- asymmetric high-angle grain boundary in bcc Mo, Σ33 (-2 -13 5)/(-3 -3 2), 33.6°, with interstitial C impurity, position 24 in the MLIP stability order of 76 sites (most stable = 1), coverage of 0.72 solute atoms per nm²: PBEsol (remark: not checked against measurements) segregation energy from its most stable site in bulk Mo (negative if bound) -1.53 eV